## Mo2VS3Se3 (Cm), two-dimensional crystal, 2 ML
LDA results
remark: doubtful
electron work function: 5.79 eV

## TiZrTaSe6 (R3), sheet, 1 layer
r²SCAN+D3(BJ) results
electron work function: 5.14 eV

## VPt8, (110)-oriented film, thickness t ≈ 12 Å
HSE06 results
electron work function: 5.42 eV

## PdNiCu4(101) surface (P4/mmm), d_slab = 10.2 Å
r²SCAN results
electron work function: 4.63 eV

## LaAg2Zn2, (100) film, about 8 Å thick (on the ordered crystal's own axes)
HISS results
electron work function: 3.50 eV

## PtTe5(100) surface (Cmmm), d_slab = 8.2 Å
r²SCAN+SOC results
electron work function: 4.75 eV

## MoNi2Cu (P4/mmm), (110) surface, 7.3 Å film
LDA results
electron work function: 4.87 eV

## Cd5S3Se2 (Immm), (100) surface, 5.8 Å film
HSE06 results
remark: doubtful: this k-mesh is coarse for a metal
electron work function: 5.07 eV

## Sc2Si3 (Fdd2), (100) surface, 4.5 Å film
PBEsol results
electron work function: 3.39 eV

## Y3Si(010) surface (Pnma), d_slab = 4.5 Å
r²SCAN+SOC results
electron work function: 2.88 eV

## Hf2CSb(11-20) surface (R-3m), d_slab = 5.1 Å
HSE06 results
electron work function: 4.16 eV

## LiTaRuSi(110) surface (F-43m), d_slab = 14.8 Å
r²SCAN-L results
electron work function: 3.55 eV

## Cu3AsTe4 (Pmn21), (010) surface, 14.3 Å film
HSE06 results
electron work function: 5.50 eV

## IrPtSi(110) surface (F-43m), d_slab = 11.9 Å
PBEsol results
electron work function: 5.18 eV

## NbRu3Ge2(110) surface (P4/mmm), d_slab = 6.3 Å
HSE06 results
electron work function: 4.56 eV

## HfTiNi2(11-20) surface (R-3m), d_slab = 8.3 Å
LDA results
electron work function: 4.13 eV

## SrMgPtGa2 (Imm2), (100) surface, 6.5 Å film
r²SCAN results
electron work function: 3.46 eV

## Ta2WMoC4(11-20) surface (P3m1), d_slab = 5.9 Å
HSE06 results
electron work function: 4.22 eV

## MgLa3Pt2AuIn2(010) surface (Amm2), d_slab = 13.2 Å
r²SCAN results
electron work function: 2.69 eV

## Co2NiGa3(10-10) surface (P-3m1), d_slab = 3.5 Å
r²SCAN results
remark: doubtful
electron work function: 4.45 eV

## Rh5Sn(010) surface (Cmmm), d_slab = 5.8 Å
r²SCAN+SOC results
electron work function: 4.85 eV

## Ag3SeF2(010) surface (Immm), d_slab = 7.7 Å
PBEsol results
remark: doubtful
electron work function: 5.03 eV

## Ta3Te4 (P63/m), (0001) surface, 5.3 Å film
HISS results
electron work function: 4.55 eV

## La4YGa5 (P4/mmm), (101) surface, 3.6 Å film
LDA results
electron work function: 3.26 eV